Computed values

When the band of the antisymmetric deformation of CH3 bonded to Si (6 modes per cell) at the reacting site after the step N-H* + SiMe3(NMe2) → N-SiMe3* + HNMe2 on β-Si3N4(10-10) with surface densities of 4.5 nm⁻² for NH2 and 4.5 nm⁻² for NH (in-plane cell area of 1.3 nm²) is calculated with PBEsol (remark: not checked against measurements; the product may have lower forms), the integrated IR absorption intensity per cell, polarised along the surface normal is 6.7 km/mol. When the aqueous half-reaction [TiCl3(OH)(H2O)2] + H⁺ + e⁻ ⇌ [TiCl3(H2O)3] is calculated with ωB97M-V/SMD//B3LYP-D4 with 12 explicit outer waters (remark: the method's mean absolute error on like measurements is 0.19 V), the E° vs SHE is 0.33 V. We ran r2SCAN+rVV10 on a shorted capacitor of polar (Pca21) HfO2 (111) between Cr(111) electrodes (6 cation planes thick, bcc Cr strained to fit the film, abrupt single-domain model, polarization counted from cubic fluorite) (remark: not checked against measurements) and found that its bulk-averaged out-of-plane polar cation–anion offset Δz_bulk is 0.17 Å. When a Zn atom (bonded to 4 O; 3.39 Å from the defect) at interstitial H (charge -1; as H on metal; nearest metals Zn at 1.7 Å, In at 1.9 Å, Zn at 2.9 Å, Zn at 3.4 Å and Ga at 3.5 Å) in amorphous indium gallium zinc oxide with an atomic ratio of In:Ga:Zn = 2:1:3 is calculated with r2SCAN (remark: not checked against measurements; a learned potential made the glass; usually not the lowest form at this charge; includes a lasting rearrangement of the glass; without the cell's charged background, about 0.2 eV higher per unit of positive charge; with the core hole its sign may differ), the initial-state ΔBE(Zn 1s) vs. the Zn mean in the defect-free film is 0.22 eV and the initial-state Zn 1s core-level binding energy shift relative to the same atom in the defect-free structure is 0.01 eV. We ran LAK on r2SCAN geometries on an O atom (bonded to 1 In, 1 Ga and 1 Zn; 2.49 Å from the defect) at interstitial H (charge -1; as H on metal; nearest metals Zn at 1.6 Å, Zn at 1.8 Å, Ga at 2.5 Å, Zn at 3.1 Å and In at 3.2 Å) in amorphous indium gallium zinc oxide with an atomic ratio of In:Ga:Zn = 1:3:6 (remark: such values missed their lab check; a learned potential made the glass; usually not the lowest form at this charge) and found that its ¹⁷O quadrupole coupling constant (C_Q) is 5.50 MHz. We ran PBEsol ΔSCF on r2SCAN+rVV10 geometries on a surface Ga atom (bonded to 3 F and 3 O; 1.5 Å below the adsorbate-free surface's top heavy atom) beside reacted HfCl4 (split into Cl3Hf (on F and Ga) and Cl (on Ga)) on fluorinated β-Ga2O3(010) with 2.9 terminal and 8.7 bridging F per nm² (0.73 nm⁻² coverage) (remark: its lab check passed, but had no case like this; the surface is metastable, as it has a lower form; other products may be lower) and found that its XPS chemical shift of Ga 2p3/2 from the substrate component is -0.22 eV. When gaseous VEtCl3 (name: trichloro(ethyl)vanadium) is calculated with G0W0@ωB97X-D3(BJ)//ωB97X-D3(BJ) (remark: not checked against measurements), the binding energy of occupied level 1 counted down from the HOMO, degenerate levels counted once is 9.3 eV, the binding energy of occupied level 2 counted down from the HOMO, degenerate levels counted once is 10.7 eV, the binding energy of occupied level 3 counted down from the HOMO, degenerate levels counted once is 11.5 eV, the binding energy of occupied level 4 counted down from the HOMO, degenerate levels counted once is 12.0 eV, the binding energy of occupied level 5 counted down from the HOMO, degenerate levels counted once is 12.1 eV and the binding energy of occupied level 6 counted down from the HOMO, degenerate levels counted once is 12.5 eV. We ran PBEsol on randomly placed Re atoms on Cu sites in CuAl2 (I4/mcm) (11.9 per 100 lattice sites, or 36% of the Cu sites) (remark: not fully relaxed) and found that its N(EF) is 0.41 states/(eV atom). We ran r2SCAN with semicore states on an In atom (bonded to 6 O at 2.05 to 2.49 Å) in amorphous InGaO_x (In/Ga = 1/1) (defect-free, melt-quenched sample 5) (remark: such values missed their lab check, which had only other elements; a learned potential made the glass; the sign means little, as η is near 1) and found that its ¹¹⁵In quadrupolar coupling constant C_Q is 150 MHz. When an H atom (of a hydroxyl; nearest O at 0.977 and 2.06 Å; its O has Zn at 2.10 Å (which has 5 O), In at 2.16 Å (6 O), In at 2.23 Å (5 O)) at interstitial H (charge +1; as a hydroxyl; nearest metals Zn at 2.4 Å, Zn at 2.5 Å, Zn at 2.5 Å, In at 2.6 Å and In at 2.7 Å) in amorphous indium gallium zinc oxide with an atomic ratio of In:Ga:Zn = 5:1:3 is calculated with LAK on r2SCAN geometries (remark: such values missed their lab check, which had only other elements; a learned potential made the glass; the structure isn't a minimum in HSE06; includes a lasting rearrangement of the glass), the nuclear quadrupole coupling constant C_Q of ²H is 0.261 MHz and the quadrupole asymmetry parameter η is 0.02. When As on Ga's site at the P core of the Lomer edge dislocation in GaP (F-43m, No. 216) (Burgers vector 1/2⟨110⟩, line along ⟨110⟩, glide plane (001), core structure: 5/7 ring, one defect per 15.4 Å of line) is calculated with HSE06 on r2SCAN geometries (remark: not checked against measurements; the crystal between the cell's cores is strongly sheared), the most stable charge state at the dislocation core with the Fermi level at mid-gap is 0.00 e, the most stable charge state in the bulk with the Fermi level at mid-gap is 1 e, the +1/0 charge-state transition energy at the dislocation core, referenced to the bulk valence band edge is 0.64 eV, the 0/-1 charge-state transition energy at the dislocation core, referenced to the bulk valence band edge is 1.35 eV, the ε(+2/+1) − E_VBM in the bulk is 0.80 eV and the ε(+1/0) − E_VBM in the bulk is 1.19 eV. When rhodium diffusion by exchange with a vacancy in Mo3Si (Pm-3n, No. 223) (substituting for Mo, as a complex with a vacant Mo site) is calculated with RPBE on r2SCAN geometries (remark: not checked against measurements; an upper bound; activation energies built on it missed their lab check), the diffusion barrier along [010] is 2.74 eV, the upper bound on the 3D migration barrier is 2.86 eV and the E_saddle,max (solute hops) − E_min (solute–vacancy pair) is 1.83 eV.